Simulation summary

We ran HISS on Cu₃Au₅In [Imm2] and found that its density of states within about 0.4 eV of the Fermi level is 0.241 states/eV per atom and its energy of mixing from Cu8In and Au8In in the I4/mmm structure is -43.01 meV/atom. We ran PBEsol on the Al_Ge defect (4-fold site) in La₂Zn₄SnGe₃ [C222] (substituted fraction x = 1/9) and found that its density of states within about 0.4 eV of the Fermi level is 0.429 states/eV per atom. We ran PBEsol on a neutral Au-on-Ga antisite in SrMg2AuGa [I4mm] (25-atom cell) and found that its density of states within about 0.4 eV of the Fermi level is 0.534 states/eV per atom. We ran r²SCAN on HfTaTi₂Se₈ [Cm] and found that its density of states within about 0.4 eV of the Fermi level is 0.379 states/eV per atom. When a neutral Pd-on-Ag antisite in La2Pd3AgP4 [P-4m2] (40-atom cell) is calculated with r²SCAN+SOC, the density of states within about 0.4 eV of the Fermi level is 0.324 states/eV per atom. When the Cl_S defect (next to 1 Ti) in Ti₂Sn₃S₆Se₄ [P-1] (substituted fraction x = 1/12) is calculated with HISS, the density of states within about 0.4 eV of the Fermi level is 0.075 states/eV per atom. When Pt3In2 [P63/mmc] is calculated with r²SCAN+SOC (remark: doubtful), the density of states within about 0.4 eV of the Fermi level is 0.242 states/eV per atom. When La₃SnO₃ [C2/m] is calculated with GAM (remark: doubtful: the average over energy may be far from the value at the Fermi level itself, and can even change the other way), the density of states within about 0.4 eV of the Fermi level is 0.266 states/eV per atom. We ran r²SCAN+D3(BJ) on Pt₃SSe₃Te₂ [Cm] and found that its density of states within about 0.4 eV of the Fermi level is 0.218 states/eV per atom. We ran vdW-DF2 on Ir substituting for Ta in Ta2PdS6 [C2/m] (1 in 6) (remark: doubtful: the average over energy may be far from the value at the Fermi level itself, and can even change the other way) and found that its density of states within about 0.4 eV of the Fermi level is 0.142 states/eV per atom. We ran v2-sregTM on the Y_La defect (next to 6 Te) in ordered LaTe₀.₇₅S₀.₂₅ [R-3m] (substituted fraction x = 1/16) and found that its density of states within about 0.4 eV of the Fermi level is 0.618 states/eV per atom. When WV₂O₅N [Pc] (distant pair) is calculated with BLYP, the density of states within about 0.4 eV of the Fermi level is 0.420 states/eV per atom, the spin polarisation near the Fermi level is 90.71 %, the net spin moment of the cell is 5.986 μB and the largest spin moment on one atom is 1.380 μB. We ran vdW-DF-cx on the neutral Hᵢ defect in ScHf₃Ir₁₂ [P4/mmm] (supercell of 32 atoms) and found that its density of states within about 0.4 eV of the Fermi level is 0.774 states/eV per atom. When O substituting for B in Fe5Al3B2 [P4/mbm] (25% O) is calculated with r²SCAN, the density of states within about 0.4 eV of the Fermi level is 0.523 states/eV per atom, the spin polarisation near the Fermi level is -39.87 %, the net spin moment of the cell is 17.03 μB and the largest spin moment on one atom is 2.954 μB. We ran r²SCAN on SrMg₆In₂ [P4/mmm] and found that its density of states within about 0.4 eV of the Fermi level is 0.385 states/eV per atom. We ran PBEsol on CaMg2ZnN [P4/mmm] and found that its density of states within about 0.4 eV of the Fermi level is 0.458 states/eV per atom, its shear modulus (Hill average) is 43.00 GPa, its Young's modulus (Hill average) is 105.5 GPa, its highest zone-centre vibration of the computed cell is 450.2 cm⁻¹, its Poisson's ratio (Hill average) is 0.227 and its longitudinal speed of sound in a polycrystal is 6.208 km/s. We ran r²SCAN on Hf substituting for Sc in ScNiZn4 [Pmma] (1 in 4) and found that its density of states within about 0.4 eV of the Fermi level is 0.443 states/eV per atom. When the N_O defect (site 1 of 3) in SrRuP₂O₈ [C2/m] (12.5% N doping) is calculated with PBEsol, the density of states within about 0.4 eV of the Fermi level is 0.239 states/eV per atom, the spin polarisation near the Fermi level is 25.68 %, the net spin moment of the cell is 1.002 μB and the largest spin moment on one atom is 0.432 μB. When the Sb_Ge defect (next to 2 Ni and 1 Pt) in Zr₂PtNiGe₄ [Pm] (substituted fraction x = 1/16) is calculated with r²SCAN, the density of states within about 0.4 eV of the Fermi level is 0.477 states/eV per atom. When Ni₂Zn₃Sn₂ [P6₃/mmc] is calculated with HSE06, the density of states within about 0.4 eV of the Fermi level is 0.203 states/eV per atom. When MgLaCu₂Al [I-4m2] is calculated with PBEsol, the density of states within about 0.4 eV of the Fermi level is 0.758 states/eV per atom. When Al5P4Sb [C2/m] is calculated with AM05, the density of states within about 0.4 eV of the Fermi level is 0.257 states/eV per atom. We ran r²SCAN+SOC on the neutral Ti_Si defect in TiPtSi [P6₃mc] (supercell of 36 atoms) and found that its density of states within about 0.4 eV of the Fermi level is 0.493 states/eV per atom. When the P_C defect (site 4 of 5) in Ti₃VWC₅ [R3m] (substituted fraction x = 1/20) is calculated with N12, the density of states within about 0.4 eV of the Fermi level is 0.323 states/eV per atom.